Calculated properties

crystal  space group  system  method  energy of the cheapest swap of Fe and Mn [eV]
FeMnSi₂Te₂  C2/m, monoclinic  elements: Fe and Mn  r2SCAN  1.24